Simulation summary

monoclinic ordered MnS0.5Te0.5 in P2_1/m, #11 (-1.6% strain applied along the [001] axis) was studied in DFT (PBE), where its magnetization M equals 0.0 μB per atom.